According to GGA-PBEsol, AlLaO3 in Imma (+3.6% biaxial strain parallel to (001), zero out-of-plane strain) has a CBM effective mass of 0.70 m0.